Computed values

Compound & Method & Breaking Ti-O bond distance at the TS [Å] & abs(ν$_{imag}$) at the TS, rigid slab [1/cm] & net QTAIM charge on the adsorbate in the transition state [e] & Zero-point energy correction to the forward activation energy [eV] \\
\hline
the reaction Ti(CH3CH(CH3)O)4(NH3)* → Ti(CH3CH(CH3)O)3(NH3)* + CH3CH(CH3)O* on N/Ti-terminated TiN(100) & rev-vdW-DF2 & 3.65 & 49 & -0.88 & -0.07 \\